DFT results

When (111)-oriented polar orthorhombic ZrO2 (space group Pca2_1) between short-circuited (0001)-oriented ruthenium electrodes (6 cation planes thick, hcp Ru strained to fit the film, abrupt single-domain model, polarization counted from cubic fluorite, with 1/2 O removed for each outermost cation at its top interface, polarized toward the top interface) is calculated with HSE06 band edges on the r2SCAN+rVV10 line-up (remark: this method missed its lab check), the electron barrier (interface that the polarization points away from) is 1.97 eV, the electron barrier (interface that the polarization points toward) is 1.83 eV, the hole barrier (interface that the polarization points away from) is 3.56 eV and the hole barrier (interface that the polarization points toward) is 3.69 eV.

When an O atom (bonded to 3 Al at 1.74 to 2.01 Å; 4.7 Å from the defect's centre; 2.5 Å into the amorphous Al2O3 from the interface) at an O vacancy (charge 0; 0.1 Å into the amorphous Al2O3 from the interface) in a stack of amorphous HfO2 on amorphous Al2O3 is calculated with HSE06 ΔSCF (remark: atoms' shifts narrowly missed their lab check; one small model of the interface; a lower structure may be missing), the core-level O 1s binding-energy shift (relative to the mean line inside the amorphous Al2O3 without the defect) is -0.49 eV.

When Ir_Mo defect 2.4 Å beneath the Si-terminated hexagonal MoSi2(10-11) surface is calculated with rev-vdW-DF2 (remark: this method missed its lab check on pure metals), the substitution energy (Ir taken from solid Ir, Mo returned to solid Mo) is -0.02 eV and the segregation energy (from the like site 4.6 Å deep, negative if this site is favored) is -0.64 eV.

When an Al_{Y} center in cubic Y2O3 (charge +2, spin 1, on the Y site with 6 O at a mean 2.28 Å, about C2 symmetry, nucleus: Y with 6 O at 2.21 to 2.37 Å, 2.32 Å from the atom with the most spin, mean of 2 alike) is calculated with DD-PBE0 on HSE06 geometries (remark: the isotropic part lacks core polarization), the isotropic ⁸⁹Y hyperfine coupling a is 2.97 MHz and the axial ⁸⁹Y hyperfine coupling b (A∥ = a + 2b) is -0.06 MHz.

When interstitial C next to a vacancy of Ti in Al2Ti [Cmmm] (with the a axis shorter than b) is calculated with r2SCAN + defect scattering theory (remark: not checked against measurements), the residual resistivity in the dilute limit (averaged over directions) is 50.5 μΩ cm per at.%, the residual resistivity in the dilute limit (along a) is 36.6 μΩ cm per at.%, the residual resistivity in the dilute limit (along b) is 54.6 μΩ cm per at.% and the residual resistivity in the dilute limit (along c) is 60.4 μΩ cm per at.%.

We ran r2SCAN ΔSCF on HSE06 geometries on a Si atom (bonded to 1 F at 1.61 Å and 3 Si at 2.34 to 2.42 Å; bonded to the added F; 0.7 Å into the Si from the interface) at a Si dangling bond (backed by three Si, a model of the Pb1 centre) with added F (charge 0; at the interface) in a stack of Si(001)–SiO2 interface (remark: atoms' shifts narrowly missed their lab check; one small model of the interface; the frozen core made Si's shifts 12% too large in test molecules) and found that its core-level Si 2p binding-energy shift (relative to the mean line inside the Si without the defect) is 1.24 eV.

We ran PBEsol on Ge interstitial migration in cubic Cu2 O1 [Pn-3m] (path: the lowest for long-range travel, charge +2) (remark: a rival form or path lies close; not checked against measurements) and found that its lowest principal value of the saddle's elastic dipole less the ground state's orientation average (positive if it expands the crystal) is -6.9 eV, its middle principal value of the saddle's elastic dipole less the ground state's orientation average (positive if it expands the crystal) is -6.9 eV and its highest principal value of the saddle's elastic dipole less the ground state's orientation average (positive if it expands the crystal) is -2.1 eV.

We ran r2SCAN+rVV10 on the etch step F2(g) → F (on 1 As) + F (on 1 Ga) (F2 breaking its F-F bond) on bare (110)-oriented GaAs substrate (computational cell spanning 1.35 nm² in the surface plane) and found that its change in the cell's outward dipole (with the products adsorbed, from the surface before the step) is -0.32 e Å.

When the reaction SiH3Cl* → SiH3* + Cl* on Si-terminated IrSi(011) (axes b < a < c) precovered with 2.5 CH2CHCH2 per nm² (1.57 nm² of surface per periodic cell) is calculated with harmonic transition-state theory on RPBE//rev-vdW-DF2 (remark: the saddle has no imaginary mode on a rigid slab; the layer rearranges into a higher form than its reference, and a lower one may exist; the saddle is mainly another motion than the bond's breaking; further bonds break past the saddle; the reactant is unbound in this method, so this means little), the log10 of the forward rate constant in s⁻¹ (200 °C) is 1.7, the log10 of the forward rate constant in s⁻¹ (300 °C) is 3.4 and the log10 of the forward rate constant in s⁻¹ (400 °C) is 4.6.

We ran transition-state theory on RPBE with PBEsol's prefactor on a single yttrium atom on the (0001) face of hafnium (remark: the same calculation in r2SCAN+rVV10 missed its lab check on barriers; the slab's magnetism may be an artefact; only a scale, as the barrier is under 3 kT) and found that its rate per path of hopping in the easiest direction (100 °C) is 1.1e+11 s⁻¹, its rate per path of hopping in the easiest direction (250 °C) is 2.4e+11 s⁻¹ and its rate per path of hopping in the easiest direction (400 °C) is 3.7e+11 s⁻¹.

We ran rev-vdW-DF2 on the band of the bend of NH bonded to two Si (the highest in wavenumber of 3 such; one mode per cell) at the reacting site after the step N-H* + B2H6 → N-B2H5* + H2 on β-Si3N4(0001) with NH2 and NH coverages of 6.0 and 6.0 nm⁻² (cell covering 1.5 square nanometres) (remark: such values missed their lab check in r2SCAN+rVV10; the product may have lower forms) and found that its harmonic wavenumber is 1208 cm-1.

We ran PBEsol on Sb randomly substituted for Si in orthorhombic Si2 Ti1 [Fddd] (defect-to-lattice-site ratio 2.9:100, corresponding to 4% of the silicon positions) and found that its shortest distance from Sb to the nearest Sb is 2.78 Å, its shortest distance from Sb to the nearest Ti is 2.58 Å, its shortest distance from Sb to the nearest Si is 2.57 Å, its shortest distance from Ti to the nearest Ti is 3.05 Å, its shortest distance from Ti to the nearest Si is 2.49 Å and its shortest distance from Si to the nearest Si is 2.42 Å.